With RPBE on rescaled r2SCAN geometries, we obtain for one O atom captured by the Co monovacancy in CoSi2 [#225] (remark: not checked against measurements) a common logarithm of the vacancy content per matrix atom that puts half of the O in O–vacancy complexes at 100 °C of -15.7, a common logarithm of the vacancy content per matrix atom that puts half of the O in O–vacancy complexes at 400 °C of -8.7 and a common logarithm of the vacancy content per matrix atom that puts half of the O in O–vacancy complexes at 800 °C of -5.4.
With PBEsol, we obtain for polar orthorhombic (Pca21) HfO2 with Ba on 3.12% of the cation sites and Ta on 6.25% of the cation sites (stress-free, one quasi-random Hf29Ta2BaO64 cell, single domain, axis 1 the long one and 3 along the polarization as counted from fluorite) (remark: not checked against measurements) a piezoelectric coefficient e33 of -1.42 C/m2, a piezoelectric coefficient e31 of -1.80 C/m2, a piezoelectric coefficient e32 of -1.45 C/m2, a piezoelectric coefficient e15 of -0.21 C/m2 and a piezoelectric coefficient e24 of 0.76 C/m2.
Calculations on the La–Cl complex (La_{Zr}–Cl_{O}) in m-ZrO2 (charge +1, spin 1/2, on the O site with 3 Zr at a mean 2.09 Å, about C1 symmetry, nucleus: Zr with 6 O at 2.03 to 2.32 Å and 1 Cl at 2.49 Å, 2.32 Å from the atom with the most spin) with DD-PBE0 on HSE06 geometries (remark: this charge is never the stable one) yield a CQ(⁹¹Zr) of 62.9 MHz and a net unpaired spin inside the atomic Voronoi polyhedron of -0.008 electrons.
With PBEsol on HSE06 geometries, we obtain for the O–C complex (O_{C}–C_{Si}) in 4H-SiC (4H polytype, charge +1, spin 1/2, on the hexagonal site of C and the quasi-cubic site of Si, about Cs symmetry, nucleus: C with 1 C at 1.56 Å and 3 Si at 1.91 to 1.95 Å, 1.56 Å from the atom with the most spin, mean of 3 alike) a ¹³C Fermi contact term a of -14.3 MHz, a dipolar ¹³C hyperfine coupling constant T (A∥ = a_iso + 2T) of 2.55 MHz and a net unpaired spin inside the atomic Voronoi polyhedron of 0.030 electrons.
Calculations on the In–In complex (In_{Ge}–In_{Ge}) in Ge (μ_tot(q = 0) = 0 μB, μ_tot(q = -1) = 1 μB) with HSE06 + one-dimensional multiphonon theory (remark: the pair isn't bound at some charges; from an extrapolated curve; other routes probably dominate; such values missed their lab check badly, and real capture can be far faster) yield a direct multiphonon-emission cross section for conduction-band electron capture at 300 K, q = 0 of 1.9e-17 cm², a direct multiphonon-emission cross section for conduction-band electron capture at 150 K, q = 0 of 8.1e-19 cm², a direct multiphonon-emission cross section for conduction-band electron capture at 450 K, q = 0 of 6.5e-17 cm², an electron capture coefficient Cn at 300 K by direct multiphonon capture, initial charge state 0 of 4.8e-10 cm³/s and an activation energy of the electron capture cross-section near 300 K, charge state 0 of 0.10 eV.
Calculations on solute Sb atoms in Ta [#229] with optB86b-vdW on r2SCAN geometries (remark: the same calculation in r2SCAN missed its lab check on differences between solutes) yield an equilibrium activation energy for diffusion by the vacancy mechanism, relative to its most stable site of 3.70 eV.
With DD-RSH-CAM, we obtain for a substitutional Na impurity at the Zn site (Na_{Zn}) in ordered ZnSe0.25S0.75 [#215] (chemically ordered alloy) (remark: a charge may not be stable; a lower state may be missing; a further charge may be stable; this method missed its lab check) a most positive stable charge of 3 e.
With PW6B95-D3(BJ)//ωB97X-D3(BJ), we obtain for the product-side complex on the gas-phase ligand-exchange pathway from Ta(CH3)3I2 + Al(CH3)3 to Ta(CH3)4I + Al(CH3)2I (spin-zero state) (remark: not checked against measurements) a relative enthalpy ΔH at 298 K (isolated reactants taken as zero) of -68.4 kJ/mol.
With r2SCAN+rVV10, we obtain for F-covered Rh(100) at a coverage of 20.9 F atoms/nm², starting from the clean surface (1.15 nm² slab cell) (remark: a rebuilt layer, which a real surface needn't reach; from a provisional projection; its electronic state is in doubt; r2SCAN+rVV10's magnetism here may be an artefact) a mean ICOHP per F–Rh bond, added F with 2 Rh neighbours of -2.52 eV and an ICOBI_avg (F–Rh) for added F with 2 F–Rh bonds of 0.31.
Calculations on Cr on Al's site in rhombohedral LaAlO3 [R-3c] (net spin 2 μB at charge +1 and 3 μB at charge 0) with HSE06 (remark: such values missed their lab check) yield a relaxation energy in charge state +1, from the equilibrium geometry of charge state 0 of 0.94 eV, a Huang–Rhys factor in charge state +1, starting from the geometry of charge state 0 of 18, an effective phonon energy ħΩ in charge state +1, along the +1/0 configuration coordinate of 44 meV, a relaxation energy in charge state 0, from the equilibrium geometry of charge state +1 of 1.01 eV, a Huang–Rhys factor in charge state 0, starting from the geometry of charge state +1 of 20 and an effective phonon energy ħΩ in charge state 0, along the +1/0 configuration coordinate of 44 meV.
With DD-PBE0 on HSE06 geometries, we obtain for Fe on Ga's site next to Mg on Ga's site in beta-Ga2O3 [C2/m] (charge -1, spin 5/2, on the Ga site with 6 O at a mean 2.00 Å and the Ga site with 6 O at a mean 2.00 Å, about C1 symmetry, nucleus: Fe with 6 O at 1.89 to 2.17 Å, part of the defect and with the most spin) (remark: transition-metal guests' couplings missed their lab check; the orbital term is left out, and may be large) an A_iso(⁵⁷Fe) of -21.2 MHz and a ⁵⁷Fe dipolar hyperfine parameter A_dip (A∥ = A_iso + 2A_dip) of 0.09 MHz.
With r²SCAN, we obtain for Hf0.25Zr0.75O2:Mg (Pca2₁, 6.25% cation-site substitution, 3.12% of O sites vacant for charge balance) (cell and ions relaxed to zero stress, single Zr23Hf7Mg2O62 SQS cell) (remark: not checked against measurements) an isotropic aggregate bulk modulus, (KV + KR)/2 of 201 GPa and a shear modulus (Voigt–Reuss–Hill average) of 94 GPa.
With HSE06 on r2SCAN geometries, we obtain for an H on metal at an O vacancy holding one H (charge -1; with two electrons trapped on metals) in amorphous In-Ga-Zn-O (In:Ga:Zn = 1:3:6) (remark: such values missed their lab check, which had only other elements; a learned potential made the glass; some sites may ionize in a larger cell; some sites aren't minima in HSE06; some sites include a lasting rearrangement of the glass; most sites are probably less stable than at charge +1) a magnitude of the ²H NQCC C_Q, 31-site average of 0.065 MHz, a lowest absolute value of C_Q(²H) across 31 sites of 0.030 MHz, a ²H nuclear quadrupole coupling constant C_Q (absolute value, maximum over 31 sites) of 0.098 MHz, a SD (1σ) of abs(C_Q) for ²H over 31 sites of 0.015 MHz, an average absolute quadrupolar coupling constant C_Q of H-2, 7 sites bonded to 1 Ga and 1 Zn of 0.074 MHz and an average absolute quadrupolar coupling constant C_Q of H-2, 3 sites bonded to 1 Ga and 2 Zn of 0.049 MHz.
With r2SCAN+rVV10, we obtain for a surface Hf atom (bonded to 6 O, and to N of the adsorbate; 3.2 Å below the adsorbate-free surface's top heavy atom) beside intact adsorbed SiH3(NEt2) on a-HfO2 (6.7 OH/nm²) (adsorption density 0.84 nm⁻²) (remark: one small patch, and a learned potential made the glass) a smallest bond length d(Hf–O) of 2.01 Å, a longest Hf-O bond distance of 2.26 Å and a hafnium–nitrogen bond distance to the adsorbate of 2.68 Å.
With HSE06-D3(BJ)//r2SCAN+rVV10, we obtain for the reaction ZrCl4 → ZrCl3* + Cl* (dissociative adsorption) on bare β-Si3N4(0001) (A_cell = 1.50 nm²) a calculated thin-slab band gap including surface states before the reaction of 3.77 eV, an energy of the slab's highest occupied state with respect to vacuum prior to reaction of -6.76 eV and an E_LUMO of the slab vs. vacuum (before the step) of -2.99 eV.
Calculations on a Ga atom (bonded to 4 O; 3.85 Å from the defect) at interstitial H (charge -1; as H on metal; nearest metals Zn at 1.6 Å, Zn at 1.8 Å, Ga at 3.1 Å, Ga at 3.1 Å and Zn at 3.3 Å) in non-crystalline Ga-Zn oxide of metal composition Ga:Zn = 1:1 with LAK on r2SCAN geometries (remark: such values missed their lab check; a learned potential made the glass; usually not the lowest form at this charge; the sign means little, as η is near 1) yield a ⁷¹Ga quadrupolar coupling constant C_Q of -7.2 MHz.
Calculations on the elementary step H2O* + I* ⟶ HI* + OH* on I-precovered Mo(110) at 6.2 I per nm² (slab cell with a surface area of 1.12 nm²) with r2SCAN+rVV10//rev-vdW-DF2 (remark: not checked against measurements) yield a ΔE_rxn (species adsorbed separately) of 1.09 eV.
With r2SCAN+rVV10, we obtain for the reaction OH* + aniline → NHPh* + H2O (surface group's replacement) on amorphous InGaZnO4 with 6.9 OH per nm² (1.16 nm² cell) (remark: not checked against measurements; a higher saddle may lie on the way; one patch of a glass that a learned potential made; other bonds change too; the barrier may be largely the molecule's release from another site; the path ends above the lowest product, and the step's own rise may be far lower) a maximum rise in energy from any state to a later one on the full reaction and desorption profile of 1.54 eV.
With PBEsol on r2SCAN geometries, we obtain for substitutional Cu (Cu_{Au}) in Au [#225] (remark: not checked against measurements) an E_sol(Cu) vs. bulk Cu of 0.01 eV.
With PW6B95-D3(BJ)//ωB97X-D3(BJ) (ωB97X-V for some structures), we obtain for the gas-phase ligand exchange MoF5 + SiH(CH3)3 → MoHF4 + SiF(CH3)3 (remark: not checked against measurements) an activation enthalpy at 298 K relative to the separated reactants on the doublet surface of 3.3 kJ/mol.
Calculations on Nb interstitial in a-Si3N4 (EF − E_VBM = Eg/2) with PBEsol on r2SCAN geometries (remark: not checked against measurements; a learned potential made the glass; the guest binds to a flaw of the glass in some cells; this method may prefer other sites) yield an equilibrium charge state of 1 e.
Calculations on the aqueous cleavage of the Si-O bond of Si-OH at a bridgehead of the cage Si(OSiH2O)3SiH (a cluster model of SiO2) by H3PO4 (3 further explicit waters, etchant at 1 mol/L, associative path) with PBE0-D3(BJ)/SMD//B3LYP-D4 (remark: this method missed its lab check; in ωB97M-V/SMD it lies below a neighboring minimum, so is no barrier from that side) yield a ΔG‡(TS2, H transfer) measured from the separated reactants at 25 °C of 55.7 kJ/mol.
Calculations on Mn in an interstitial position (Mn_{i}) in α-SnO with r2SCAN+rVV10 yield a Bader charge on Mn for defect charge state q = +1 of 1.41 e.
Calculations on an N atom (bonded to 3 Si at 1.70 to 1.78 Å; 1.8 Å from the defect's centre; 3.7 Å into the amorphous Si3N4 from the interface at the N face (000-1) of Al0.25Ga0.75N) at a Si dangling bond (backed by three N) (charge 0; spin moment 1 μB; 5.1 Å into the amorphous Si3N4 from the interface at the N face (000-1) of Al0.25Ga0.75N) in a stack of Si3N4 on polar-face Al0.25Ga0.75N with PBEsol ΔSCF on HSE06 geometries (remark: atoms' shifts narrowly missed their lab check; one small model of the interface; the mean of any spin-split line) yield a N 1s BE shift vs. the same atom without the defect of -0.06 eV.
Calculations on a Ga atom (bonded to 5 O; 3.01 Å from the defect) at an O vacancy holding two H (charge 0; as two H on metals; the missing O was bonded to 2 In and 1 Ga; nearest metals Ga at 1.7 Å, In at 2.2 Å, In at 2.2 Å, In at 3.6 Å and Ga at 3.7 Å) in non-crystalline In-Ga oxide of metal composition In:Ga = 1:1 with r²SCAN (remark: such values missed their lab check; a learned potential made the glass) yield a ⁷¹Ga quadrupolar coupling constant C_Q of 9.2 MHz and an electric-field-gradient (EFG) asymmetry η of 0.51.
Calculations on an O atom (bonded to 3 In; 4.00 Å from the defect) at interstitial H (charge -1; as a hydroxyl; nearest metals In at 2.4 Å, In at 2.5 Å, In at 2.5 Å, In at 2.9 Å and Ga at 3.2 Å) in amorphous In-Ga oxide (In:Ga = 2:1) with r²SCAN (remark: not checked against measurements; a learned potential made the glass; it may ionize in a larger cell; metals trap two of the electrons, and in HSE06 such forms are almost never as stable as charge +1; includes a lasting rearrangement of the glass; without the cell's charged background, about 0.2 eV higher per unit of positive charge; with the core hole its sign may differ) yield an initial-state O 1s core-level shift (CLS) from the mean O binding energy in the defect-free film of -0.36 eV and a defect-induced initial-state shift in the O 1s binding energy of the same atom of 0.34 eV.
Calculations on the band of the N-C stretch of CH2 bonded to C and N (mixed with the N-C stretch of CH3 bonded to N; one mode per cell) at the reacting site after the step (O)2Hf(NEtMe)2* + H2O → (O)2Hf(NEtMe)(OH)* + HNEtMe (earlier: Hf(NEtMe)4 binds at O-H and loses NEtMe as HNEtMe, then the grafted group loses NEtMe as HNEtMe to another O-H) on amorphous SiO2 with a surface OH density of 4.1 nm⁻² (1.5 nm² per periodic cell) with rev-vdW-DF2 (remark: such values missed their lab check in r2SCAN+rVV10; one small patch, and a learned potential made the glass; the product may have lower forms) yield a harmonic wavenumber of 1131 1/cm.
Calculations on the band of the In-N stretch of N bonded to two C and In (mixed with the skeletal bend at N bonded to two C and In; one mode per cell) at the reacting site after the step SiMe3(NMe2) → SiMe3* + NMe2* on InP(110), clean surface (1.5 nm² per periodic cell) with r2SCAN+rVV10 (remark: not checked against measurements; the product may have lower forms) yield an out-of-plane IR intensity per cell of 2.2 km/mol.
With HSE06 on r2SCAN geometries, we obtain for an In atom (bonded to 6 O at 2.11 to 2.41 Å) in non-crystalline In-Ga oxide of metal composition In:Ga = 3:1 (sample 8, generated by quenching, no defect introduced) (remark: such values missed their lab check, which had only other elements; a learned potential made the glass) a C_Q (e²qQ/h) of ¹¹⁵In of -145 MHz.
Calculations on the reaction GeH3SiH3(g) → GeH2SiH3* + H* (dissociative adsorption) at the two atoms of one dimer (bare Si and bare Si) on (001)-oriented Si with an otherwise Cl-saturated 2×1 surface reconstruction (A_cell = 2.36 nm²) with transition-state theory on HSE06-D3(BJ)//r2SCAN+rVV10 with a ωB97M-V cluster correction (remark: r2SCAN+rVV10 missed its lab check on barriers) yield a base-10 logarithm of the forward reaction rate (s⁻¹ per vacant site) for the gaseous reactant at 1 Torr and 400 °C of 4.4, a base-10 logarithm of the forward reaction rate (s⁻¹ per vacant site) for the gaseous reactant at 1 Torr and 600 °C of 3.8, a base-10 logarithm of the forward reaction rate (s⁻¹ per vacant site) for the gaseous reactant at 1 Torr and 800 °C of 3.4, a base-10 logarithm of the forward reaction rate (s⁻¹ per vacant site) for the gaseous reactant at 1 Torr and 1000 °C of 3.2, a log10 of the rate constant (s⁻¹) for reaction from the adsorbed state at 400 °C of 9.7 and a log10 of the rate constant (s⁻¹) for reaction from the adsorbed state at 600 °C of 10.3.
Calculations on an O atom (bonded to 4 Zn; 2.56 Å from the defect) at an O vacancy holding one H (charge +1; as H on metal; the missing O was bonded to 4 Zn; nearest metals Zn at 1.7 Å, Zn at 1.9 Å, Zn at 2.1 Å, Zn at 2.4 Å and Zn at 3.4 Å) in non-crystalline Ga-Zn oxide of metal composition Ga:Zn = 1:2 with r²SCAN (remark: such values missed their lab check; a learned potential made the glass) yield a NQCC C_Q for ¹⁷O of 2.07 MHz and an electric-field-gradient (EFG) asymmetry η of 0.77.
With PBEsol, we obtain for a 5-atom Sb cluster on TiN(111) capped by 1 ML O occupying the N sites of the following layer (best structure from the search, no reaction with the substrate) (remark: the same calculation in r2SCAN+rVV10 missed its lab check; an idealized termination) an energy per atom to break the cluster up completely into isolated adatoms on the surface of 1.68 eV, a dissociation energy for loss of one atom as an isolated adatom of 1.91 eV, a cohesive energy per atom of the adsorbed cluster, including its bonding to the surface, vs. free atoms (positive = bound) of 2.72 eV and an energy to split into supported clusters of 3 and 2 atoms of 2.17 eV.